Calculated properties

| compound | space group | system | lab value | method | remark | result |
|---|---|---|---|---|---|---|
| GeSnO₃ | Amm2 | at 7.5 GPa | - | PET-OMat-S (machine-learned potential) | - | average volume per atom 13.1 Å3/atom |
| Co₃Fe | Cmmm | - | - | DFT-LDA | doubtful | average volume per atom 9.9 Å3/atom |
| CdSnSe₂ | - | 2D form, +3% uniaxial strain along a shortest lattice vector, other dimensions held | - | HSE06@PBE | doubtful | ionization potential 5.85 eV |
| CaSc2Si2 | P4mm | - | - | PET-OMAD-S+D3(BJ) (machine-learned potential) | - | C11 81.13 GPa; C12 3.54 GPa; C13 35.36 GPa; C33 43.05 GPa; C44 -3.38 GPa |
| TaScO₄ | Cmmm | - | - | r²SCAN | - | theoretical energy gap 3.05 eV |
| rock-salt AgCl | - | +1.6% biaxial strain in the (111) plane | unstrained AgCl (Fm-3m): electron mass 0.43 m_e (polaron) | r²SCAN | - | electron effective mass m* 0.29 m_e |
| NiSe | Fm-3m | +0.5% biaxial strain in the (001) plane | - | GGA-PBE | - | density of states N(E) averaged over approximately E_F ± 0.2 eV 0.788 states/eV per atom; average electron speed at the Fermi level 6.641 10⁵ m/s; strain energy 0.676 meV per atom; average in-plane stress (σ_xx + σ_yy)/2 (tensile > 0) 1.181 GPa |
| Bi₃SbSe₃Te₃ | - | 2D form | - | HSE | - | theoretical energy gap 0.91 eV |
| Al₂Ga₃Fe₅ | C2/m | - | - | MACE-MPA-0 (machine-learned potential) | - | formation energy per atom -0.16 eV atom⁻¹ |
| AlIn₂Sb₃ | P-3m1 | - | - | GGA-PBE | - | density of states N(E) averaged over approximately E_F ± 0.2 eV 0.575 states/eV per atom |
| SnSi₃ | Pmn2₁ | +1.8% shear strain between [010] and [100] | - | PET-MAD-S 1.6 (machine-learned potential) | - | strain energy 0.690 meV per atom; shear stress τ 0.545 GPa |
| Mo₂W₂S₅Se₃ | P3m1 | +3% biaxial strain in the (0001) plane | - | GFN1-xTB (tight binding) | - | strain energy 18.69 meV per atom; average in-plane stress (σ_xx + σ_yy)/2 (tensile > 0) 5.303 GPa |